HSE run on BaPdSb2 (space group Cmcm), r2SCAN structure, axes a < c < b (remark: without dispersion, so weakly bound layers or chains may lie too far apart) finished: ballistic conductance per area (across the (111) plane) = 0.297 ×10¹⁵ S/m²
GGA-PBEsol run on Sc3P2 (space group Pnma), r2SCAN-optimized geometry with lattice parameters b < a < c finished: ballistic conductance per area (across the (111) plane) = 0.315 ×10¹⁵ S/m²
r²SCAN + SOC run on YPdSi (space group Pmmn), r2SCAN structure, axes a < c < b finished: ballistic conductance per area (across the (001) plane) = 0.198 ×10¹⁵ S/m², ballistic conductance per area (across the (100) plane) = 0.382 ×10¹⁵ S/m², ballistic conductance per area (across the (010) plane) = 0.261 ×10¹⁵ S/m², ballistic conductance per area (across the (110) plane) = 0.369 ×10¹⁵ S/m², ballistic conductance per area (across the (101) plane) = 0.345 ×10¹⁵ S/m², ballistic conductance per area (across the (011) plane) = 0.234 ×10¹⁵ S/m²
HSE run on B33 HfPt (space group Cmcm), r2SCAN structure, axes a < c < b (remark: the lattice has imaginary phonons at 295 K in one or more functionals) finished: ballistic conductance per area (across the (111) plane) = 0.473 ×10¹⁵ S/m²
GGA-PBEsol run on CaNi4B (space group P6/mmm), r2SCAN structure finished: ballistic conductance per area (across the (0001) plane) = 0.384 ×10¹⁵ S/m², ballistic conductance per area (across the (10-10) plane) = 0.428 ×10¹⁵ S/m², ballistic conductance per area (across the (11-20) plane) = 0.425 ×10¹⁵ S/m², ballistic conductance per area (across the (10-11) plane) = 0.450 ×10¹⁵ S/m²
GGA-PBEsol run on TiOsSi (space group Ima2), r2SCAN-optimized geometry with lattice parameters c < a < b finished: ballistic conductance per area (across the (111) plane) = 0.227 ×10¹⁵ S/m²
HSE run on PdTeI (space group P4_2/mmc), DFT-r2SCAN optimised crystal structure (remark: without dispersion, so weakly bound layers or chains may lie too far apart) finished: ballistic conductance per area (across the (001) plane) = 0.495 ×10¹⁵ S/m², ballistic conductance per area (across the (100) plane) = 0.0406 ×10¹⁵ S/m², ballistic conductance per area (across the (110) plane) = 0.0425 ×10¹⁵ S/m², ballistic conductance per area (across the (101) plane) = 0.407 ×10¹⁵ S/m², ballistic conductance per area (across the (111) plane) = 0.355 ×10¹⁵ S/m²
r²SCAN + SOC run on MgIn3 (space group Pm-3m) (remark: not checked against measurements) finished: ballistic conductance per area (across the (001) plane) = 0.758 ×10¹⁵ S/m², ballistic conductance per area (across the (110) plane) = 0.773 ×10¹⁵ S/m², ballistic conductance per area (across the (111) plane) = 0.755 ×10¹⁵ S/m², ballistic conductance per area (mean over all planes) = 0.765 ×10¹⁵ S/m²
GGA-PBEsol run on Li2RhAl (space group F-43m), DFT-r2SCAN optimised crystal structure finished: ballistic conductance per area (across the (001) plane) = 0.805 ×10¹⁵ S/m², ballistic conductance per area (across the (110) plane) = 0.762 ×10¹⁵ S/m², ballistic conductance per area (across the (111) plane) = 0.767 ×10¹⁵ S/m²
GGA-PBEsol run on Sc4Ru7Ge6 (space group Im-3m), r2SCAN structure finished: ballistic conductance per area (across the (001) plane) = 0.316 ×10¹⁵ S/m², ballistic conductance per area (across the (110) plane) = 0.318 ×10¹⁵ S/m², ballistic conductance per area (across the (111) plane) = 0.322 ×10¹⁵ S/m²
r²SCAN run on NiAs-type IrSn (space group P63/mmc) (remark: not checked against measurements) finished: ballistic conductance per area (across the (0001) plane) = 0.608 ×10¹⁵ S/m², ballistic conductance per area (across the (10-10) plane) = 0.730 ×10¹⁵ S/m², ballistic conductance per area (across the (11-20) plane) = 0.717 ×10¹⁵ S/m², ballistic conductance per area (across the (10-11) plane) = 0.686 ×10¹⁵ S/m², ballistic conductance per area (mean over all planes) = 0.673 ×10¹⁵ S/m²
HSE run on LuZn2 (space group Imma), r2SCAN structure, axes a < b < c finished: ballistic conductance per area (across the (111) plane) = 0.553 ×10¹⁵ S/m²
r²SCAN + SOC run on NiAs-type CuSn (space group P63/mmc) (remark: not checked against measurements) finished: ballistic conductance per area (across the (0001) plane) = 0.801 ×10¹⁵ S/m², ballistic conductance per area (across the (10-10) plane) = 0.836 ×10¹⁵ S/m², ballistic conductance per area (across the (11-20) plane) = 0.838 ×10¹⁵ S/m², ballistic conductance per area (across the (10-11) plane) = 0.810 ×10¹⁵ S/m², ballistic conductance per area (mean over all planes) = 0.810 ×10¹⁵ S/m²
GGA-PBEsol run on Y5Ir3 (space group P6_3/mcm), DFT-r2SCAN optimised crystal structure (remark: the structure isn't fully relaxed) finished: ballistic conductance per area (across the (0001) plane) = 0.278 ×10¹⁵ S/m², ballistic conductance per area (across the (10-10) plane) = 0.226 ×10¹⁵ S/m², ballistic conductance per area (across the (11-20) plane) = 0.226 ×10¹⁵ S/m², ballistic conductance per area (across the (10-11) plane) = 0.261 ×10¹⁵ S/m²
r²SCAN run on SrPtIn4 (space group Cmcm), DFT-r2SCAN optimised structure, a_0 < c_0 < b_0 finished: ballistic conductance per area (across the (111) plane) = 0.462 ×10¹⁵ S/m²
r²SCAN + SOC run on fluorite-type PtAl2 (space group Fm-3m) (remark: not checked against measurements) finished: ballistic conductance per area (across the (001) plane) = 0.866 ×10¹⁵ S/m², ballistic conductance per area (across the (110) plane) = 0.860 ×10¹⁵ S/m², ballistic conductance per area (across the (111) plane) = 0.896 ×10¹⁵ S/m², ballistic conductance per area (mean over all planes) = 0.875 ×10¹⁵ S/m²
HSE run on Re2C (space group P63/mmc), r2SCAN structure finished: ballistic conductance per area (across the (0001) plane) = 0.888 ×10¹⁵ S/m², ballistic conductance per area (across the (10-10) plane) = 0.494 ×10¹⁵ S/m², ballistic conductance per area (across the (11-20) plane) = 0.490 ×10¹⁵ S/m², ballistic conductance per area (across the (10-11) plane) = 0.553 ×10¹⁵ S/m²
LAK run on CrB-type scandium monosilicide (remark: not checked against measurements) finished: ballistic conductance per area (across the (111) plane) = 0.610 ×10¹⁵ S/m², ballistic conductance per area (mean over all planes) = 0.504 ×10¹⁵ S/m²
r²SCAN + SOC run on Zr2CuGe4 (space group Cmcm), r2SCAN structure, axes c < a < b finished: ballistic conductance per area (across the (001) plane) = 0.365 ×10¹⁵ S/m², ballistic conductance per area (across the (100) plane) = 0.392 ×10¹⁵ S/m², ballistic conductance per area (across the (010) plane) = 0.176 ×10¹⁵ S/m², ballistic conductance per area (across the (110) plane) = 0.390 ×10¹⁵ S/m², ballistic conductance per area (across the (101) plane) = 0.344 ×10¹⁵ S/m², ballistic conductance per area (across the (011) plane) = 0.364 ×10¹⁵ S/m²
GGA-PBEsol run on La4MgIr (space group F-43m), DFT-r2SCAN optimised crystal structure finished: ballistic conductance per area (across the (001) plane) = 0.177 ×10¹⁵ S/m², ballistic conductance per area (across the (110) plane) = 0.174 ×10¹⁵ S/m², ballistic conductance per area (across the (111) plane) = 0.176 ×10¹⁵ S/m²
GGA-PBEsol run on inverse perovskite Sc3InN, DFT-r2SCAN optimised crystal structure finished: ballistic conductance per area (across the (001) plane) = 0.377 ×10¹⁵ S/m², ballistic conductance per area (across the (110) plane) = 0.368 ×10¹⁵ S/m², ballistic conductance per area (across the (111) plane) = 0.371 ×10¹⁵ S/m²
HSE run on Lu6Ni2Sn (space group Immm), structure optimized with r2SCAN, axes chosen so that c > b > a finished: ballistic conductance per area (across the (111) plane) = 0.122 ×10¹⁵ S/m²
HSE run on Ag5Pb2O6 (space group P-31m), DFT-r2SCAN optimised crystal structure finished: ballistic conductance per area (across the (0001) plane) = 0.121 ×10¹⁵ S/m², ballistic conductance per area (across the (10-10) plane) = 0.170 ×10¹⁵ S/m², ballistic conductance per area (across the (11-20) plane) = 0.170 ×10¹⁵ S/m², ballistic conductance per area (across the (10-11) plane) = 0.145 ×10¹⁵ S/m²
r²SCAN run on Heusler Cu2HfAl (space group Fm-3m), r2SCAN structure finished: ballistic conductance per area (across the (001) plane) = 0.589 ×10¹⁵ S/m², ballistic conductance per area (across the (110) plane) = 0.629 ×10¹⁵ S/m², ballistic conductance per area (across the (111) plane) = 0.672 ×10¹⁵ S/m²
r²SCAN + SOC run on Ca2Cu2Ga (space group Immm), structure optimized with r2SCAN, axes chosen so that c > b > a finished: ballistic conductance per area (across the (111) plane) = 0.538 ×10¹⁵ S/m²
GGA-PBEsol run on C49 TiSi2 (space group Cmcm) (remark: not checked against measurements) finished: ballistic conductance per area (across the (111) plane) = 0.401 ×10¹⁵ S/m², ballistic conductance per area (mean over all planes) = 0.354 ×10¹⁵ S/m²
HSE run on beta-LiPb (space group Pm-3m) (remark: not checked against measurements; the lattice has imaginary phonons at 295 K in one or more functionals) finished: ballistic conductance per area (across the (001) plane) = 0.784 ×10¹⁵ S/m², ballistic conductance per area (across the (110) plane) = 0.901 ×10¹⁵ S/m², ballistic conductance per area (across the (111) plane) = 0.986 ×10¹⁵ S/m², ballistic conductance per area (mean over all planes) = 0.893 ×10¹⁵ S/m²
TASK run on Ti3B4 (space group Immm) (remark: not checked against measurements) finished: ballistic conductance per area (across the (001) plane) = 0.409 ×10¹⁵ S/m², ballistic conductance per area (across the (100) plane) = 0.724 ×10¹⁵ S/m², ballistic conductance per area (across the (010) plane) = 0.415 ×10¹⁵ S/m², ballistic conductance per area (across the (110) plane) = 0.614 ×10¹⁵ S/m², ballistic conductance per area (across the (101) plane) = 0.714 ×10¹⁵ S/m², ballistic conductance per area (across the (011) plane) = 0.418 ×10¹⁵ S/m²
LAK run on PdBi (space group P6_3/mmc), DFT-r2SCAN optimised crystal structure finished: ballistic conductance per area (across the (0001) plane) = 0.703 ×10¹⁵ S/m², ballistic conductance per area (across the (10-10) plane) = 0.734 ×10¹⁵ S/m², ballistic conductance per area (across the (11-20) plane) = 0.761 ×10¹⁵ S/m², ballistic conductance per area (across the (10-11) plane) = 0.717 ×10¹⁵ S/m²
r²SCAN + SOC run on AgInSe2 (space group R-3m), r2SCAN structure (remark: it has a gap, or nearly one, in some functional, so may be no metal; the lattice has imaginary phonons at 295 K in one or more functionals) finished: ballistic conductance per area (across the (0001) plane) = 0.0766 ×10¹⁵ S/m², ballistic conductance per area (across the (10-10) plane) = 0.0588 ×10¹⁵ S/m², ballistic conductance per area (across the (11-20) plane) = 0.0587 ×10¹⁵ S/m², ballistic conductance per area (across the (10-11) plane) = 0.0583 ×10¹⁵ S/m²
r²SCAN + SOC run on LiSnS2 (space group R-3m), DFT-r2SCAN optimised crystal structure (remark: the lattice has imaginary phonons at 295 K in one or more functionals) finished: ballistic conductance per area (across the (0001) plane) = 0.347 ×10¹⁵ S/m², ballistic conductance per area (across the (10-10) plane) = 0.386 ×10¹⁵ S/m², ballistic conductance per area (across the (11-20) plane) = 0.385 ×10¹⁵ S/m², ballistic conductance per area (across the (10-11) plane) = 0.380 ×10¹⁵ S/m²
LAK run on tungsten aluminium boride MAB phase, r2SCAN-optimized geometry with lattice parameters c < a < b finished: ballistic conductance per area (across the (111) plane) = 0.370 ×10¹⁵ S/m²